Crystal; System; Theory; Remark; Shortest Zn–C bond [Å]; Longest Zn-C bond distance [Å]; d_min(Zn_ads–O_surf) [Å]; max. Zn-O bond length (adsorbate-substrate) [Å]; Δz above the uppermost heavy atom of the adsorbate-free surface [Å]
hydroxylated monoclinic ZrO2(-111), with 4.5 bridging OH per nm²; Zn atom (bonded to 2 C, and to 2 O of the surface) of intact adsorbed ZnEt2, coverage 0.75 per nm²; r2SCAN+rVV10; a bond of the surface opens; 1.99; 2.06; 2.07; 2.14; 0.9